Computed values

formula & system & functional & remark & result \\
\hline
β-Si3N4(0001) with a mixed termination of 6.0 NH2 nm⁻² and 6.0 NH nm⁻² & etch step (*N)2(*NH)SiF + HF(g) → (*N)2SiF2···*NH2 (HF adding across the Si-N back bond (to *NH); biaxially strained by +4%), 1.62 nm² cell & transition-state theory on HSE06-D3(BJ)//r²SCAN+rVV10 with a CCSD(T) cluster correction & r2SCAN+rVV10 missed its lab check on barriers; a higher saddle may lie on the way & log10 of the forward rate per vacant site (s⁻¹) from the gas at a reactant partial pressure of 1 Torr and 250 °C -5.4; log10 of the forward rate per vacant site (s⁻¹) from the gas at a reactant partial pressure of 1 Torr and 600 °C -2.3; log10(k/s⁻¹) for barrier crossing from the adsorbed state at 25 °C -11.7; log10(k/s⁻¹) for barrier crossing from the adsorbed state at 250 °C -1.3; log10(k/s⁻¹) for barrier crossing from the adsorbed state at 600 °C 4.2 \\
monoclinic HfO2(-111) ALD starting surface with 2.3 terminal hydroxyls and 2.3 bridging hydroxyls (OH) per nm² & reaction O-H* + Si2Cl6 → O-Si(SiCl3)Cl2* + HCl (first ligand exchange; SiCl3 = trichlorosilyl), 1.31 nm² cell & RPBE//r²SCAN+rVV10 & not checked against measurements & ΔE_ads before reaction (negative if bound) 0.55 eV; reaction energy ΔE, separated reactants → separated products -0.02 eV; ΔE_rxn from the separated reactants to the adsorbed products, prior to desorption -0.05 eV; energy required to desorb the gaseous product 0.03 eV \\